First-principles data

ordered Hf0.5Zr0.5 (P-6m2) | PBE | heat of formation: 0.0 eV/atom
NbVAs4 (Cm), (010) surface, 10.1 Å film | PET-OMat-S (machine-learned potential) | surface energy per unit area: 1.4 J/m²
ordered Li2TiSi0.5Ge0.5O5 (P-4m2) | HSE06 | calculated bandgap energy: 5.4 eV
MnFePd6 (Fm-3m), neutral vacancy on the Pd sublattice (V_{Pd}), 32-atom simulation cell | rVV10 | density of states N(E) averaged over approximately EF ± 0.4 eV: 0.865 states/eV per atom | spin polarisation in the vicinity of the Fermi level: -28.88 % | total magnetic moment per cell: 36.01 μB | maximum site-projected spin moment: 3.951 μB
Al2Cl5F, 2D sheet | PET-OMat-S (machine-learned potential) (remark: doubtful: the cell and its end members may not have kept one structure) | mixing energy relative to isostructural AlCl3 and AlF3 sheets: 16.21 meV/atom
KAsF6 (R-3), (11-20) face, t_film = 11.1 Å | HSE06@PBE | VBM depth below vacuum: 11.4 eV
ordered MnS0.25Se1.75 (R3), neutral vacancy on the Mn sublattice (V_{Mn}) (next to 6 Se), 24-atom simulation cell | PBE | density of states N(E) averaged over approximately EF ± 0.4 eV: 0.646 states/eV per atom | spin polarisation in the vicinity of the Fermi level: -71.88 % | total magnetic moment per cell: 9.108 μB | maximum site-projected spin moment: 1.502 μB
AgCoAl (I4mm), (110) face, t_film = 6.1 Å | PBE (remark: doubtful: it includes the strain energy of another functional's geometry) | surface energy per unit area: 1.6 J/m²
Al2GaPAs2 (P1) | PBE | cell volume per atom: 23 Å3/atom
Na4MgTe2BrCl (I4mm) | PET-MAD-S 1.6 (machine-learned potential) | cell volume per atom: 26 Å3/atom
4H-PbI2 (P63mc), sheet, 3 layers | RPBE+D3 | E_vac − E_CBM: 3.6 eV
In2AlP3 (Cc) | HSE06@PBE | calculated bandgap energy: 2.2 eV
TiSi (Cmmm) | r2SCAN | lattice parameter along the a axis: 3.637 Å | lattice constant b: 4.175 Å | unit-cell parameter c: 3.799 Å
Nb2WMo2 (R-3m) | PBEsol | lattice parameter along the a axis: 4.507 Å | unit-cell parameter c: 13.80 Å | density: 11.52 g/cm³ | mean nearest-neighbour distance: 2.735 Å | minimum nearest-neighbour distance: 2.723 Å
ordered AlAs0.5P0.5 (P-4m2), neutral Li interstitial (Li_{i}), 64-atom supercell, referenced to the pure elements | PBE (remark: doubtful: it includes the strain energy of another functional's geometry) | energy of formation: 0.4 eV
Ga5AlN6 (Cm) | PBEsol | calculated bandgap energy: 2.2 eV
zincblende InAs, neutral vacancy on the As sublattice (V_{As}), As-rich case, periodic cell with 32 atoms | LDA | energy of formation: 2.7 eV
SnHfO3 (R-3), 2D sheet, 2 monolayers | LDA | VBM depth below vacuum: 5.2 eV
OsRuP4 (P21/c) | GLLB-SC | hole eff. mass (directional harmonic avg.): 0.335 m0
Ga4TeS3, sheet | PW91 | mixing energy relative to isostructural GaS and GaTe sheets: 32.04 meV/atom
ordered In0.5Ga0.5Se (R3m), 2D sheet, 3 monolayers | PBE+D3 (remark: doubtful) | E_vac − E_CBM: 4.4 eV
WMoS2Se2 (P3m1), neutral S-on-Mo antisite, 24-atom cell, from the pure elements | SevenNet-0+D3(BJ) (machine-learned potential) | energy of formation: 4.3 eV
C40 NbSi2 (P6422), (0001) face, t_film = 13.1 Å | r2SCAN (remark: doubtful: it includes the strain energy of another functional's geometry) | surface energy per unit area: 2.4 J/m²
LaCu2Ge2 (I4/mmm), (100) surface, 6.3 Å film | PBE (remark: doubtful: it includes the strain energy of another functional's geometry) | surface energy per unit area: 1.2 J/m²
MoW2O9 (Cmmm) | PBE+U (remark: doubtful) | hole eff. mass (directional harmonic avg.): 1.933 m0
FeS2, (001) film, about 8 Å thick, with Se for the outermost S | PBE | VBM depth below vacuum: 4.3 eV
CoNiCu (I4mm) | PBE | wavenumber of the lowest-lying optical phonon at the Brillouin zone centre (negative if imaginary): 153.3 cm-1
Sn2PtSSe5 (Cm), sheet, 1 layer | LDA | calculated bandgap energy: 1.4 eV
Ta2PdS6 (C2/m), neutral interstitial Pd (Pd_{i}), 27-atom simulation cell | rev-vdW-DF2 | density of states N(E) averaged over approximately EF ± 0.4 eV: 0.226 states/eV per atom
ordered In0.6Ga0.4 (I4/mmm), (100) face, t_film = 3.4 Å | PBE | mean nearest-neighbour distance: 3.047 Å | slab thickness between the outermost nuclei: 3.020 Å | minimum nearest-neighbour distance: 2.961 Å
MoSeTe (P63mc), 2D sheet, 3 monolayers | rev-vdW-DF2 | mean nearest-neighbour distance: 2.612 Å | thickness t measured between outermost atomic centres: 17.12 Å | avg. interlayer spacing: 6.815 Å
HfSnO4 (Cm), neutral Hf-on-Sn antisite (site 2 of 2), 36-atom cell | r2SCAN | calculated largest energy gap near the Fermi level: 3.596 eV | calculated HOMO-LUMO gap: 3.596 eV